Simulation summary

Q: What does TASK on r²SCAN geometries give for GaP (F-43m) with Mg on 1.56% of the Ga sites (3.9×10²⁰ cm⁻³) (periodic array of neutral dopants, at the undoped r2SCAN lattice, no spin-orbit coupling) (remark: not checked against measurements)?
A: The L-valley energy relative to the conduction band minimum in the undoped host is 0.232 eV, the change with doping in the height of the L valley above the conduction band edge is -0.002 eV, the conduction band energy at the Γ point with respect to the CBM in the pristine host is 0.797 eV and the shift of the Γ-point conduction band valley relative to E_C after doping is -0.025 eV.